Computed values

Q: What does LDA give for ordered Ge₀.₂₅Si₀.₇₅ (100) (space group Pmn2₁) (hydrogen-terminated film, 5.8 Å thick)?
A: The electron affinity (EA) is 3.21 eV.

Task: estimate the PBEsol result for the (11-20) surface of MgAu2TiGe2 (space group R3m) (6.4 Å film).
Answer: electron affinity (EA) 4.44 eV

Q: What does LDA give for monoclinic GaAlO₃ (001) (22.0 Å thick film)?
A: The electron affinity (EA) is 5.44 eV.

Task: estimate the r2SCAN result for N-phase NaNbO₃ (11-20) (8.2 Å thick film).
Answer: electron affinity (EA) 4.16 eV

Q: What does HSE06 give for a 2D form of HfS₂ (space group P6₃mc) (number of layers: 4) (remark: doubtful)?
A: The electron affinity (EA) is 4.94 eV.

Q: What does PBE give for a sheet of Ge3H (with Br for the outermost H)?
A: The electron affinity (EA) is 5.12 eV.

Task: estimate the r2SCAN result for a sheet of BiCrS2Br2 (space group Pmm2) (1 layer) (remark: doubtful).
Answer: electron affinity (EA) 6.52 eV

Task: estimate the PBE+D3(BJ) result for the (11-20) surface of Cd2PCl (space group P3m1) (8.6 Å film).
Answer: electron affinity (EA) 4.36 eV

Task: estimate the r²SCAN+D3(BJ) result for a sheet of InGa3Se4 (space group P21/m) (1 layer) (remark: doubtful).
Answer: electron affinity (EA) 3.76 eV

Task: estimate the r²SCAN+D3(BJ) result for a 2D form of Bi₃SbTe₆ (space group Cm) (number of layers: 2) (remark: doubtful).
Answer: electron affinity (EA) 4.32 eV

Q: What does LDA give for MgCdSTe (11-20) (space group R3m) (8.6 Å thick film)?
A: The electron affinity (EA) is 3.94 eV.

Task: estimate the BLYP result for Ge_Al in a sheet of AlCl₃ (Ge doping level: 25%).
Answer: electron affinity (EA) 6.44 eV

Task: estimate the HSE06@PBE result for ZnO (10-10) (8.5 Å thick film).
Answer: electron affinity (EA) 4.73 eV
Experimentally, the (10-10) surface of ZnO (P63mc) has an electron affinity of 4.6 eV (single crystal, (10-10) face, sputtered and annealed, extrapolated to time zero after annealing, ARUPS).

Task: estimate the LDA result for B1 AlN (001) (10.1 Å thick film).
Answer: electron affinity (EA) 1.62 eV
Experiment gives AlN (wurtzite, P63mc) an electron affinity of 1.9 eV (298 K).

Task: estimate the r²SCAN+rVV10 result for a 2D form of MoSSe (space group P-3m1) (number of layers: 2).
Answer: electron affinity (EA) 4.66 eV

Task: estimate the PBEsol+D3 result for rock salt MgSe (110) (space group Fm-3m) (9.7 Å thick film).
Answer: electron affinity (EA) 3.97 eV

Task: estimate the PBE result for the (010) surface of B4N3P (space group Cm) (6.8 Å film).
Answer: electron affinity (EA) 4.47 eV

Q: What does r2SCAN give for TiWO₅ (100) (space group Pmn2₁) (5.7 Å thick film)?
A: The electron affinity (EA) is 5.22 eV.

Q: What does LDA give for TlGaAlP₃ (010) (space group Imm2) (8.0 Å thick film)?
A: The electron affinity (EA) is 4.20 eV.

Q: What does PBEsol give for the (11-20) surface of Li3LaCSe (space group P3m1) (4.0 Å film)?
A: The electron affinity (EA) is 2.45 eV.

Q: What does PBE give for Mg₂Cd₃SeTe₄ (010) (space group Cm) (9.2 Å thick film)?
A: The electron affinity (EA) is 3.80 eV.

Task: estimate the LDA result for ordered Cd₀.₅Zn₀.₅Se (11-20) (space group P3m1) (4.1 Å thick film).
Answer: electron affinity (EA) 3.65 eV

Q: What does PBE+D3 give for the (100) surface of CaHgF4 (space group Cmmm) (10.9 Å film)?
A: The electron affinity (EA) is 5.63 eV.

Q: What does PBE+D3(BJ) give for a sheet of Sn2S3Se (space group Cm) (1 layer) (remark: doubtful)?
A: The electron affinity (EA) is 5.15 eV.